Calculated properties

HSE06 predicts that Ga on In's site in InAl7N8 (Cm) (an ordered alloy) has an only stable charge state of 0.00 e.

HSE06 ΔSCF on r²SCAN+rVV10 geometries gives a surface O atom (bonded to 2 H and Al; donating an H bond to Cl, donating an H bond to O; 0.1 Å below the adsorbate-free surface's top heavy atom) beside reacted HfCl4 (split into Cl3Hf (on O) and Cl (with no bond to the surface)) on AlN(0001) slab with a mixed top termination of 75% Al–OH and 25% Al–H2O (adsorption density 1.00 nm⁻²) (remark: its lab check passed, but had no case like this; the slab has an unscreened polarization field; the surface is metastable, as it has a lower form; the slab's own field lowers the top's lines by roughly 0.55 eV against the substrate's; other products may be lower) an O 1s BE (vs. E_vac of the adsorbate-free surface, one-point calibration to experiment) of 537.09 eV.

r²SCAN-D4//ωB97X-D3(BJ) predicts that the gas-phase dissociation ZrCpCl3 → ZrCl3 + Cp (remark: not checked against measurements) has a bond strength (BDE, 0 K) of 4.04 eV.

CCSD(T)//ωB97X-D3(BJ) gives gaseous GeF3I (name: trifluoroiodogermane) (remark: not checked against measurements) an IP_ad of 10.62 eV and an AEA of 1.92 eV.

r2SCAN predicts that polar Pca2₁ HfO2 containing Ba on 3.12% of cation sites together with compensating O-site vacancies on 1.56% of O sites ((111)-oriented film, ε = 0% (biaxial), one Hf31BaO63 special quasirandom structure, monodomain, x1 along the long cell axis, x3 along P referenced to fluorite) (remark: not checked against measurements) has a piezoelectric tensor component e33 of -1.31 C/m2, a piezoelectric tensor component e31 of -1.86 C/m2, a piezoelectric tensor component e32 of -1.62 C/m2, a piezoelectric tensor component e15 of -0.32 C/m2 and a piezoelectric tensor component e24 of 0.53 C/m2.

rev-vdW-DF2 predicts that surface-bound CH3N(CH3)CH2CH on silicon-terminated CoSi2(111) (remark: this method missed its lab check) has a formation energy E_f with respect to gaseous CH4, NH3 and H2 of 2.58 eV.

r²SCAN+rVV10 gives H2S adsorbed on bare TiN(100) (coverage 0.86 per nm², intact) (remark: this method missed its lab check; the program warned about an electronic state) an adsorption energy, defined as E(adsorbate/surface) − E(surface) − E(free adsorbate) of -0.57 eV.

r2SCAN predicts that an O atom (neighbours Ga at 1.90 Å (which has 3 O), Ga at 1.92 Å (5 O), Zn at 2.04 Å (4 O); 3.08 Å from the defect) at an O vacancy holding one H (charge 0; as H on metal; the missing O was bonded to 2 Ga and 1 Zn; nearest metals Ga at 1.6 Å, Ga at 1.9 Å, Zn at 2.2 Å, Ga at 3.2 Å and Ga at 3.3 Å) in amorphous multicomponent oxide with In, Ga and Zn cations in a mole ratio of 1:3:2 (remark: a learned potential made the glass; this form is never the stable one in HSE06) has a s contribution to the local spin moment in the PAW sphere of 0.006 electrons and a p contribution to the atom's net spin in its projector augmented-wave (PAW) sphere of 0.082 electrons.

r²SCAN+rVV10 gives a rutile TiO2 supercell (8 formula units) containing 2 interstitial Li plus 2 Sc substituting for Ti (most stable arrangement identified, C2 cell fully relaxed at 0 GPa) (remark: not checked against measurements) an effective coordination number of Sc of 5.9, a maximum displacement d_max of Sc from its ideal site of 0.08 Å, a maximum displacement d_max of O from its ideal site of 0.19 Å, an average length of the bonds to lithium of 1.906 Å, a shortest nearest-neighbour bond length at Li sites of 1.825 Å and an effective coordination number of Li of 4.3.

r²SCAN+rVV10 predicts that an isolated slab with 10 metal-atom layers built from bulk P21/c ZrO2 in the (-101) orientation (bare surfaces) (remark: not checked against measurements) has a surface stress σ_s parallel to the 5.23 Å side of the cell (+ tensile, − compressive) of -3.62 N/m, a surface stress perpendicular to the 5.23 Å cell edge (tensile positive) of 1.74 N/m and a magnitude of the surface stress f_xy (x along the 5.23 Å cell edge) of 0.03 N/m.

optB88-vdW//rev-vdW-DF2 gives the reaction SiH3Cl* → SiH2Cl* + H* on Si-terminated ZrSi2(021) (axes c < a < b) (remark: the same calculation in rev-vdW-DF2 missed its lab check; DFT didn't follow the whole path) a reaction barrier measured from the adsorbed reactant of 0.32 eV and an E_TS − E(gas-phase reactant) of -0.19 eV.

r2SCAN predicts that the antipolar Pbca phase of Hf0.5Zr0.5O2 with Cd substituted on 9.38% of the cation sites and 4.69% of the O sites vacant for charge compensation (0 GPa, Zr15Hf14Cd3O61 quasirandom supercell, single configuration) (remark: not checked against measurements; the polar phase is strongly distorted; a more distorted form of the stress-free polar phase is lower) has a total energy difference with respect to the polar Pca2_1 polymorph of -22.8 meV per formula unit.